First-principles data

RbMgBi (P4/nmm, No. 129) by r²SCAN => energy of formation -0.6 eV per atom
ordered ScP<sub>0.5</sub>As<sub>0.5</sub> (R-3m, No. 166) by r²SCAN (remark: without LO-TO splitting) => top optical phonon 308 cm⁻¹
MgZn<sub>2</sub>S<sub>3</sub> (P3m1, No. 156), ε<sub>biax</sub> = +1% in the (0001) plane, all other strains zero by HSE => calculated smallest direct gap 3.338 eV
Ba<sub>2</sub>Cd<sub>3</sub>AuGe<sub>4</sub> (C222, No. 21) by PET-MAD-S 1.6 (machine-learned potential) (remark: without LO-TO splitting) => top optical phonon 203 cm⁻¹
Y3PdZn2 (P-3m1) by PET-OMAD-S (machine-learned potential) => energy of formation -0.5 eV per atom
SrCo<sub>3</sub>Ga<sub>2</sub> (P6/mmm, No. 191) by GGA-PBEsol => density 7.407 g/cm³, mean distance to the nearest neighbour 2.523 Å, lattice constant a 5.274 Å, lattice constant c 3.759 Å, mean distance from the Co site to its 8 nearest neighbours 2.528 Å
MgZnSn<sub>2</sub>As<sub>4</sub> (I-4, No. 82), under biaxial strain of -1% in the (100) plane by r²SCAN => volume 26 Å³ per atom
TaV2MoO6 (R3) by r²SCAN (remark: doubtful) => lowest optical phonon at the zone centre (negative if imaginary) 149.9 cm⁻¹